{"formula": "La2Hf2O7(110) on Sb2Te3(0001)", "xc": "r²SCAN+rVV10 with HSE06 band edges", "ΔE_v (La2Hf2O7 relative to Sb2Te3) [eV]": -1.88, "ΔE_c (La2Hf2O7 relative to Sb2Te3) [eV]": 3.82}
{"formula": "PbF2(110) on CuInSe2(110)", "xc": "r²SCAN+rVV10 with HSE06 band edges", "ΔE_v (PbF2 relative to CuInSe2) [eV]": -2.55, "ΔE_c (PbF2 relative to CuInSe2) [eV]": 2.14}
{"formula": "RbCl(110) on AgInS2(110)", "xc": "r²SCAN+rVV10 with HSE06 band edges", "ΔE_v (RbCl relative to AgInS2) [eV]": -2.66, "ΔE_c (RbCl relative to AgInS2) [eV]": 2.18}
{"formula": "P4mm BaTiO3(110) on Fd-3m ZnAl2O4(110), fit 2", "xc": "r²SCAN+rVV10 with HSE06 band edges", "ΔE_v (BaTiO3 relative to ZnAl2O4) [eV]": 0.292, "ΔE_c (BaTiO3 relative to ZnAl2O4) [eV]": -2.46}
{"formula": "Cs2TeCl6(100) on SiO2(001) [P41212]", "xc": "r²SCAN+rVV10 with HSE06 band edges", "ΔE_v (Cs2TeCl6 relative to SiO2) [eV]": 3.37, "ΔE_c (Cs2TeCl6 relative to SiO2) [eV]": -0.999}
{"formula": "P63mc GaN(10-10) on Pnnm RuAs2(001), fit 2", "xc": "r²SCAN+rVV10 with HSE06 band edges", "ΔE_v (GaN relative to RuAs2) [eV]": -1.64, "ΔE_c (GaN relative to RuAs2) [eV]": 0.560}
{"formula": "Sc2Si2O7(110) on AgAlS2(101), coincidence cell 2", "xc": "r²SCAN+rVV10 with HSE06 band edges", "ΔE_v (Sc2Si2O7 relative to AgAlS2) [eV]": -2.59, "ΔE_c (Sc2Si2O7 relative to AgAlS2) [eV]": 0.603}
{"formula": "Cs2GeF6(111) on SrCl2(111), coincidence cell 2", "xc": "r²SCAN+rVV10 with HSE06 band edges", "ΔE_v (Cs2GeF6 relative to SrCl2) [eV]": -1.77, "ΔE_c (Cs2GeF6 relative to SrCl2) [eV]": 0.373}
{"formula": "monoclinic Ga2O3(100) on AgIn5Se8(001)", "xc": "r²SCAN+rVV10 with HSE06 band edges", "ΔE_v (Ga2O3 relative to AgIn5Se8) [eV]": -2.27, "ΔE_c (Ga2O3 relative to AgIn5Se8) [eV]": 0.720}
{"formula": "P-4m2 AlGaAs2(100) [zincblende (110)] on Pca21 HfO2(110)", "xc": "r²SCAN+rVV10 with HSE06 band edges", "ΔE_v (AlGaAs2 relative to HfO2) [eV]": 3.57, "ΔE_c (AlGaAs2 relative to HfO2) [eV]": -0.718}
{"formula": "CdTe(110) on ScPdSb(110), coincidence cell 2", "xc": "r²SCAN+rVV10 with HSE06 band edges", "ΔE_v (CdTe relative to ScPdSb) [eV]": -1.31, "ΔE_c (CdTe relative to ScPdSb) [eV]": -0.419}
{"formula": "Ge(100) on Rb2P3(011)", "xc": "r²SCAN+rVV10 with HSE06 band edges", "ΔE_v (Ge relative to Rb2P3) [eV]": 0.647, "ΔE_c (Ge relative to Rb2P3) [eV]": -0.0384}
{"formula": "NaYS2(10-14) on Ga2Se3(010)", "xc": "r²SCAN+rVV10 with HSE06 band edges", "ΔE_v (NaYS2 relative to Ga2Se3) [eV]": -1.13, "ΔE_c (NaYS2 relative to Ga2Se3) [eV]": -0.00592}
{"formula": "hexagonal ZnS(10-10) [4H polytype] on CuSbS2(001)", "xc": "r²SCAN+rVV10 with HSE06 band edges", "ΔE_v (ZnS relative to CuSbS2) [eV]": -0.490, "ΔE_c (ZnS relative to CuSbS2) [eV]": 1.31}
{"formula": "ScAl3C3(0001) on MgAl2O4(111)", "xc": "r²SCAN+rVV10 with HSE06 band edges", "ΔE_v (ScAl3C3 relative to MgAl2O4) [eV]": 5.11, "ΔE_c (ScAl3C3 relative to MgAl2O4) [eV]": -1.43}
{"formula": "AlInN2(110) [wurtzite (10-10)] on InPO4(010)", "xc": "r²SCAN+rVV10 with HSE06 band edges", "ΔE_v (AlInN2 relative to InPO4) [eV]": 0.418, "ΔE_c (AlInN2 relative to InPO4) [eV]": -1.60}
{"formula": "C2/c PrNbO4(010) on Fd-3m Si(110), fit 2", "xc": "r²SCAN+rVV10 with HSE06 band edges", "remark": "4f levels left out", "ΔE_v (PrNbO4 relative to Si) [eV]": -3.85, "ΔE_c (PrNbO4 relative to Si) [eV]": 0.277}
{"formula": "ZnSnP2(110) on InP(110)", "xc": "r²SCAN+rVV10 with HSE06 band edges", "ΔE_v (ZnSnP2 relative to InP) [eV]": 0.0482, "ΔE_c (ZnSnP2 relative to InP) [eV]": 0.383}
{"formula": "AlAs(110) on AuBr(001)", "xc": "r²SCAN+rVV10 with HSE06 band edges", "ΔE_v (AlAs relative to AuBr) [eV]": -0.0224, "ΔE_c (AlAs relative to AuBr) [eV]": -0.546}
{"formula": "RbYS2(0001) on PbClF(001)", "xc": "r²SCAN+rVV10 with HSE06 band edges", "ΔE_v (RbYS2 relative to PbClF) [eV]": 4.11, "ΔE_c (RbYS2 relative to PbClF) [eV]": 3.04}
{"formula": "P-42m AgIn5Se8(001) on Pm-3m BaSnO3(100)", "xc": "r²SCAN+rVV10 with HSE06 band edges", "ΔE_v (AgIn5Se8 relative to BaSnO3) [eV]": 0.561, "ΔE_c (AgIn5Se8 relative to BaSnO3) [eV]": -0.842}
{"formula": "RbLuS2(0001) on hexagonal MoTe2(0001)", "xc": "r²SCAN+rVV10 with HSE06 band edges", "ΔE_v (RbLuS2 relative to MoTe2) [eV]": 0.746, "ΔE_c (RbLuS2 relative to MoTe2) [eV]": 2.77}
{"formula": "KHgF3(110) on La2Hf2O7(110)", "xc": "r²SCAN+rVV10 with HSE06 band edges", "ΔE_v (KHgF3 relative to La2Hf2O7) [eV]": -0.559, "ΔE_c (KHgF3 relative to La2Hf2O7) [eV]": -4.30}
{"formula": "CaMnO3(010) on CaTiO3(010)", "xc": "r²SCAN+rVV10 with HSE06 band edges", "ΔE_v (CaMnO3 relative to CaTiO3) [eV]": -0.0168, "ΔE_c (CaMnO3 relative to CaTiO3) [eV]": -2.03}
{"formula": "ZnSnAs2(110) on Ca3WO6(10-1)", "xc": "r²SCAN+rVV10 with HSE06 band edges", "ΔE_v (ZnSnAs2 relative to Ca3WO6) [eV]": 3.15, "ΔE_c (ZnSnAs2 relative to Ca3WO6) [eV]": -0.824}
{"formula": "trigonal La2O3(0001) on Si(111)", "xc": "r²SCAN+rVV10 with HSE06 band edges", "ΔE_v (La2O3 relative to Si) [eV]": -3.38, "ΔE_c (La2O3 relative to Si) [eV]": 0.783, "expt.": "the interface of Si with La2O3: valence band offset = 3 eV (Si's edge is the higher, film, XPS), conduction band offset = 2.3 eV (La2O3's edge is the higher, film, XPS)"}
{"formula": "Sm2O2Te(101) on Si(110), coincidence cell 4", "xc": "r²SCAN+rVV10 with HSE06 band edges", "remark": "4f levels left out", "ΔE_v (Sm2O2Te relative to Si) [eV]": 0.433, "ΔE_c (Sm2O2Te relative to Si) [eV]": 1.34}
{"formula": "NaCl(110) on Bi2Se3O10(110), coincidence cell 2", "xc": "r²SCAN+rVV10 with HSE06 band edges", "ΔE_v (NaCl relative to Bi2Se3O10) [eV]": 0.579, "ΔE_c (NaCl relative to Bi2Se3O10) [eV]": 2.57}
{"formula": "NdGaO3(110) on ZnO(10-10)", "xc": "r²SCAN+rVV10 with HSE06 band edges", "remark": "4f levels left out", "ΔE_v (NdGaO3 relative to ZnO) [eV]": -0.846, "ΔE_c (NdGaO3 relative to ZnO) [eV]": 2.31}
{"formula": "F-43m CdS(110) on Amm2 BaTiO3(010)", "xc": "r²SCAN+rVV10 with HSE06 band edges", "ΔE_v (CdS relative to BaTiO3) [eV]": 1.35, "ΔE_c (CdS relative to BaTiO3) [eV]": -0.0582}
{"formula": "tetragonal ZrO2(001) on MgTe(11-20)", "xc": "r²SCAN+rVV10 with HSE06 band edges", "ΔE_v (ZrO2 relative to MgTe) [eV]": -3.12, "ΔE_c (ZrO2 relative to MgTe) [eV]": -0.536}
{"formula": "BiInO3(010) on BaSnO3(110), coincidence cell 2", "xc": "r²SCAN+rVV10 with HSE06 band edges", "ΔE_v (BiInO3 relative to BaSnO3) [eV]": 0.877, "ΔE_c (BiInO3 relative to BaSnO3) [eV]": 2.13}